Simulation summary

1. low-density a-InGaZnO4 model with ρ = 5.24 g·cm⁻³, O atom (bonded to 1 In, 1 Ga and 1 Zn; 3.23 Å from the defect) at interstitial H (charge -1; as a hydroxyl; nearest metals Zn at 2.5 Å, In at 2.7 Å, In at 2.9 Å, Zn at 3.0 Å and In at 3.4 Å): HSE06 on r2SCAN geometries (remark: such values missed their lab check; a learned potential made the glass; the structure isn't a minimum in HSE06; it may ionize in a larger cell; metals trap two of the electrons, and in HSE06 such forms are almost never as stable as charge +1) NQCC C_Q for ¹⁷O -2.47 MHz